{"formula": "Li2WO3 (lithium tungsten oxide)", "sg": "No. 15", "xc": "GGA-PBE", "volumetric mass density [g/cm^3]": 7.764, "average nearest-neighbor distance [Å]": 1.982, "lattice parameter a [Å]": 5.369, "lattice parameter b [Å]": 8.688, "unit-cell edge length c [Å]": 4.827, "conventional-cell β [deg]": 111.0}